Within rev-vdW-DF2, Ir substituting for one Al atom at a depth of 4.0 Å in Al-terminated Al₃Ta(110) is found to have a height of the iridium atom over the uppermost atoms of the pristine surface of -3.82 Å, an off-centre displacement of the iridium atom of 0.15 Å, a distance between Ir and the closest Ta atom of 2.66 Å, a distance between Ir and the closest Al atom of 2.75 Å, a Bader effective charge of Ir of -2.41 e and a maximal displacement magnitude among host atoms of 0.09 Å.